Simulation summary

When CdSe (P63mc) is measured, the band gap is 1.7 eV (bulk). Within HSE06, hexagonal CdSe [P63/mmc, no. 194] (remark: doubtful) is found to have a calculated smallest direct gap of 1.037 eV. Within PBEsol, hexagonal In2BiLaO6 [P-6m2, no. 187] is found to have a calculated smallest direct gap of 2.249 eV. Within HSE06+D3(BJ), triclinic SnSi3Sb4S4 [P1, no. 1] (on the lattice of SnSi3As4S4) is found to have a calculated smallest direct gap of 0.992 eV. COTe [R3m] (at 1 GPa) was studied in HISS, where its calculated smallest direct gap equals 4.081 eV and its hole mass (harmonic mean over directions) equals 1.212 m_e.